Computed values

revPBE gives hexagonal close-packed lutetium a density of states within about 0.2 eV of the Fermi level of 1.628 states/eV per atom and a mean Fermi velocity of 3.071 10⁵ m/s.